Simulation summary

A nearest-neighbor $\mathrm{W_{Hf}}$–$\mathrm{O_{i}}$ pair in monoclinic hafnium dioxide (space group P2$_{1}$/c) (charge -1, spin 1/2, about C1 symmetry, nucleus: W with 8 O at 1.96 to 2.33 Å, part of the defect and with the most spin) was studied in HSE06 (remark: transition-metal guests' couplings missed their lab check; the orbital term is left out, and may be large; the isotropic part lacks core polarization; in a test radical the isotropic part was over 25% off the all-electron value), where its anisotropic ¹⁸³W hyperfine coupling constant b (A∥ = a + 2b) equals 31.8 MHz. A nearest-neighbor $\mathrm{W_{In}}$–$\mathrm{Zn_{Ga}}$ pair in IGZO (space group P2/m) (Ga and Zn ordered in rows, charge +1, spin 1/2, on the In site with 6 O at a mean 2.19 Å, about C1 symmetry, nucleus: W with 6 O at 1.87 to 2.07 Å, part of the defect and with the most spin) was studied in r2SCAN on HSE06 geometries (remark: transition-metal guests' couplings missed their lab check; the orbital term is left out, and may be large; the isotropic part lacks core polarization; in a test radical the isotropic part was over 25% off the all-electron value), where its anisotropic ¹⁸³W hyperfine coupling constant b (A∥ = a + 2b) equals -28.9 MHz.